Simulation summary

We ran r²SCAN+rVV10 on monoclinic Rb2SiSeS2 (space group C2/m, no. 12) and found that its total magnetic moment per atom is 0.0 μ_B/atom. We ran PBEsol on the (1 1 2) orthorhombic NaSrFeF6 surface (space group P212121, no. 19) and found that its surface energy σ is 0.4 J/m2. We ran r2SCAN on CrB-type MnB and found that its bulk modulus is 252 GPa. We ran a learned potential (on structures that it relaxed and DFT didn't) on CaNb2O6 (space group Pbcn) (ion: O, by: vacancy, directions: 1) and found that its O vacancy migration barrier along the lowest-energy path (machine-learning potential) is 0.87 eV. When cubic ordered CdSe0.25S0.75 (space group P-43m, no. 215) is calculated with G₀W₀@r²SCAN, the computed G₀W₀ gap is 2.13 eV. We ran r²SCAN+rVV10 on rhombohedral TlBi2Te4 (space group R-3m, no. 166) and found that its G is 6 GPa and its E-modulus is 17 GPa. We ran PBEsol on Pt6ZnSb (space group Fm-3m) and found that its mean atomic volume is 15 A^3/atom. When the (0 0 1) tetragonal SmCo4Sn6 surface (space group I-42m, no. 121) is calculated with r2SCAN, the r²SCAN adsorption energy E_ads of molecularly adsorbed H2O is -0.78 eV. We ran r²SCAN0 on triclinic PdGa7Rh8F48 (space group P-1, no. 2) and found that its mean atomic volume is 12 A^3/atom. We ran r2SCAN on orthorhombic CaAgAsO4 (space group Pnma, no. 62) and found that its bulk modulus is 82 GPa. When LiNiNbO4 (space group P4322) is calculated with r²SCAN+U, the formation energy is -2.4 eV/atom. When the (1 0 5) tetragonal Hf2Au surface (space group I4/mmm, no. 139) is calculated with r2SCAN, the surface energy σ is 1.9 J/m2.